rev-vdW-DF2 gives Bi substituting for Sn (next to 3 Ge and 1 Sn) in Sn5SiGe6 (P1) (1 in 10) a mean density of states in a window of roughly ±0.4 eV centred on E_F of 0.175 states/eV per atom.

PBEsol gives CaPdAl2Ge (Fmm2) a mean density of states in a window of roughly ±0.4 eV centred on E_F of 0.259 states/eV per atom, a polycrystalline shear modulus in the Voigt-Reuss-Hill approximation of 48.05 GPa, a Young's modulus E in the Hill approximation of 121.7 GPa, a Poisson's ratio (Voigt–Reuss–Hill average) of 0.266, a v_L (polycrystal) of 5.575 km s⁻¹ and a transverse sound velocity v_t of the polycrystalline aggregate of 3.147 km s⁻¹.

AM05 gives the Nb_{Ti}⁰ defect (site 1 of 3) in Ti₃Ta₂NbRu₆ (P4mm, tetragonal) (simulation box of 24 atoms) a mean density of states in a window of roughly ±0.4 eV centred on E_F of 1.144 states/eV per atom.

BEEF-vdW gives the Zn_{Pt}⁰ defect in RhPt₂Zn (Cmmm, orthorhombic) (simulation box of 32 atoms) a mean density of states in a window of roughly ±0.4 eV centred on E_F of 0.751 states/eV per atom.

HSE06 gives the V_{Si}⁰ defect (9-fold site) in Zr₃Ru₂Si₄ (C2/m, monoclinic) (simulation box of 27 atoms) a mean density of states in a window of roughly ±0.4 eV centred on E_F of 0.392 states/eV per atom.

LDA predicts that C substituting for O in Sc3SnO (Pm-3m) (1 in 8) has a mean density of states in a window of roughly ±0.4 eV centred on E_F of 0.832 states/eV per atom.

HSE03 predicts that the Au_{Ni} defect (site 2 of 2) in CoNi₃Al₄ (Pmmm, orthorhombic) (1 out of 12) (remark: doubtful: the cells may be in different spin or electronic states, so their differences needn't come from the stated change) has a mean density of states in a window of roughly ±0.4 eV centred on E_F of 0.294 states/eV per atom and a net spin magnetization integrated over the cell of 6.612 μ_B.

PBEsol gives Ti₈Ta₂C₅ (P-1, triclinic) a mean density of states in a window of roughly ±0.4 eV centred on E_F of 0.635 states/eV per atom.

r2SCAN+rVV10 gives HfO (P-62m) a mean density of states in a window of roughly ±0.4 eV centred on E_F of 0.039 states/eV per atom.

BLYP predicts that Ir2AlGaO8 (Imm2) has a mean density of states in a window of roughly ±0.4 eV centred on E_F of 0.350 states/eV per atom.

rVV10 predicts that zirconium(IV) telluride (ZrTe₂) (Cmc2₁, orthorhombic) (remark: doubtful) has a mean density of states in a window of roughly ±0.4 eV centred on E_F of 0.341 states/eV per atom.

r2SCAN predicts that the As_{Ge} defect (site 12 of 13) in SnGe₁₃ (P1, triclinic) (1 out of 26) has a mean density of states in a window of roughly ±0.4 eV centred on E_F of 0.167 states/eV per atom.

HSE06 predicts that the S_{Te}⁰ defect in PtSTe (C2/m, monoclinic) (simulation box of 36 atoms) has a mean density of states in a window of roughly ±0.4 eV centred on E_F of 0.154 states/eV per atom.

HSE06 gives Ir substituting for Co (6-fold site) in Zr4Co7Ge6 (Im-3m) (1 in 14) a mean density of states in a window of roughly ±0.4 eV centred on E_F of 0.380 states/eV per atom.

HSE06 predicts that Ti substituting for Zr in ZrMnFeP2 (I-4m2) (1 in 5) has a mean density of states in a window of roughly ±0.4 eV centred on E_F of 0.303 states/eV per atom.

r2SCAN gives NbW₄Si₁₀ (I4/mmm, tetragonal) a mean density of states in a window of roughly ±0.4 eV centred on E_F of 0.169 states/eV per atom.

mBEEF predicts that Co substituting for Pt (site 4 of 4) in ScFe2Pt9 (P4/mmm) (11.1% Co) (remark: not the ground state) has a mean density of states in a window of roughly ±0.4 eV centred on E_F of 0.593 states/eV per atom, a DOS spin polarization near E_F of -9.10 %, a net spin magnetization integrated over the cell of 10.89 μ_B and a highest spin magnetic moment among all atomic sites of 3.563 μ_B.

r2SCAN predicts that Au₂Cu₃AgIn₈ (P1, triclinic) has a mean density of states in a window of roughly ±0.4 eV centred on E_F of 0.350 states/eV per atom and an E_mix (ref. AuAg₂In₄ and AuCu₂In₄, both C2/m) of 8.702 meV atom⁻¹.

r2SCAN+SOC gives Si substituting for Ga (site 1 of 3) in Sr2Ir3PtGa4 (P-4m2) (1 in 16) a mean density of states in a window of roughly ±0.4 eV centred on E_F of 0.375 states/eV per atom.

LDA predicts that the V_{Cs}⁰ defect in Cs₄CaF₅ (I4/m, tetragonal) (simulation box of 30 atoms) has a mean density of states in a window of roughly ±0.4 eV centred on E_F of 0.145 states/eV per atom.

r2SCAN gives the W_{Al} defect (site 2 of 2) in D022 vanadium trialuminide (I4/mmm, tetragonal) (x_W = 16.7%) a mean density of states in a window of roughly ±0.4 eV centred on E_F of 0.578 states/eV per atom.

r2SCAN+rVV10 gives ScTi₂NbC₄ (Imma, orthorhombic) a mean density of states in a window of roughly ±0.4 eV centred on E_F of 0.157 states/eV per atom.

LDA predicts that Fe substituting for Cr in MoCr4Pt (F-43m) (1 in 16) has a mean density of states in a window of roughly ±0.4 eV centred on E_F of 0.943 states/eV per atom.

HSE12s gives the Cᵢ⁰ defect in Ba₈Sr₆Ir (R-3, rhombohedral) (simulation box of 30 atoms) a mean density of states in a window of roughly ±0.4 eV centred on E_F of 1.024 states/eV per atom.